Simulation summary

Crystal; Space group; System; Theory; Remark; Net spin on the atom (in its Voronoi cell) [electrons]
alpha-Al2O3; R-3c; Tc_{Al} defect, charge 0, spin 1, about C1 symmetry, nucleus: Tc with 6 O at 2.00 to 2.06 Å, part of the defect and with the most spin; PBEsol on HSE06 geometries; -; 1.554
Ge; -; Hg_{Ge} defect, at the measured lattice, charge 0, spin 1, about C3v symmetry, nucleus: Ge with 3 Ge at 2.42 to 2.44 Å and 1 Hg at 2.57 Å, 2.57 Å from the atom with the most spin, mean of 3 alike; DD-PBE0 on HSE06 geometries; "the ground state is unsure; probably depends on the cell's size; sensitive to the k-mesh"; 0.146